{"formula": "monolayer of MoS2, then modified (S replaced by 2 O: 2.9 per nm²)", "case": "recoil ejection of SO2 from the surface, kick along the outward normal to the group SO2 as a whole with ligands that it shared with its neighbours, which has 1 S-O and 1 O-Mo bonds to the surface and whose S lies 0.87 Å below the highest atom, 1.40 nm² cell at 0 K, one trajectory after a recoil of 2.577 eV", "xc": "r2SCAN molecular dynamics", "remark": "may be off, as the trajectory didn't conserve energy well", "Ek of SO2 normal to the surface (t = 20.04 fs) [eV]": 1.83, "Ek of SO2 normal to the surface (t = 44.04 fs) [eV]": 1.02, "Ek of SO2 normal to the surface (t = 80.04 fs) [eV]": 0.40, "Ek of SO2 normal to the surface (t = 266.04 fs) [eV]": 0.11, "Ek of SO2 normal to the surface (t = 401.03 fs) [eV]": 0.28, "Ek of SO2 normal to the surface (t = 452.03 fs) [eV]": 0.36}